Computed values

formula  space group  system  theory  result
BaPtZnIn intermetallic  Cm, #8  -  DFT-r2SCAN  cell volume per atom 26.7 Å³/atom
Zn₂LiNaK₂O₄  Cm, #8  -  MACE-MPA-0 (machine-learned potential)  incompressibility 36 GPa
In2Al2NAs3  Amm2  -  DFT-HSE06  lowest optical phonon frequency at Γ (imaginary shown as negative) 41.19 1/cm
Ti2Pt2Cu2InAl  P-4m2  -  DFT-PBEsol  incompressibility 170 GPa
rubidium lanthanum scandium sulfide (Rb₂LaScS₄)  P2/m, #10  -  DFT-PBEsol  formation enthalpy -1.82 eV/atom
lithium barium zinc fluoride (LiBaZnF₆)  P312, #149  -  DFT-PBEsol  cell volume per atom 14.5 Å³/atom
LaY₄Cu intermetallic  P4/mmm, #123  -  SevenNet-0 (machine-learned potential)  formation enthalpy -0.07 eV/atom
Sr2HfO4  Pbam  +3% biaxial strain in the (001) plane  DFT-r2SCAN  lowest optical phonon frequency at Γ (imaginary shown as negative) 58.78 1/cm